DFT results

At the HSE06 level, monoclinic LiBeCO3F (space group Cc, #9) shows a net magnetization of 0.00 Bohr magnetons per atom.

According to r²SCAN, murdochite-type Cu6PbO8 has a current spin polarization P (maximized over direction) of 0.0 %, a maximal altermagnetic spin-splitting energy of 0.00 eV, an average AM spin splitting of 0.000 eV and a stabilization energy of the best altermagnetic state over the best non-altermagnetic state of -1.4 meV per magnetic atom.

According to HSE06, scheelite-type ZrGeO4 has a calculated VBM–CBM gap of 5.83 eV.

According to r²SCAN, Cu2GaBS4 (space group Pmn21) has a ΔE_f of -0.56 eV per atom.

At the PBE level, trigonal Be2Rh2Dy (space group P-3m1, #164) shows a cell volume per atom of 15.9 Å^3/atom.

At the r²SCAN level, rhombohedral Bi2CdMg2 (space group R3m, #160) shows a ΔE_f of -0.16 eV per atom.

At the r²SCAN level, tetragonal FeLiH2 (space group P4/mmm, #123) shows a mass per unit volume of 3.47 g/cm³, an E_compound − E_competing phases of 272 meV/atom, an atomisation energy per atom of 2.73 eV per atom and a density of states at the Fermi level of 0.18 per eV per atom.

According to r²SCAN, Pt2ZnAl (space group P4/mmm) has a mass per unit volume of 14.09 g/cm³, an atomisation energy per atom of 4.94 eV per atom and a density of states at the Fermi level of 0.21 per eV per atom.

At the r2SCAN+rVV10 level, trigonal SnAgSbSe3 (space group P3m1, #156) shows a net magnetization of 0.00 Bohr magnetons per atom.

According to r²SCAN, orthorhombic Na2RbBO3 (space group Pmmn, #59) has a ΔE_f of -2.14 eV per atom.

According to r2SCAN+U, rhombohedral VNiNa2Cl6 (space group R3, #146) has a mass per unit volume of 2.87 g/cm³ and an E_compound − E_competing phases of 59 meV/atom.

According to r²SCAN, hexagonal Zr3Sc2CSb3 (space group P6_3/mcm, #193) has a maximum local magnetic moment of 0.21 Bohr magnetons, a saturation magnetization of 0.03 T, an absolute DOS spin polarization at E_F of 3 % and a FM stabilisation energy against the most favourable competing order of 1.8 meV per magnetic atom.